{"compound": "PbTiAs2O8", "space_group": "C2/m", "system": "+3% (010) biaxial strain", "method": "HSE06", "calculated Eg (direct) [eV]": 4.283, "ΔE vs. the undeformed cell [meV atom⁻¹]": 6.713, "mean in-plane normal stress in the tension-positive convention [GPa]": 2.742}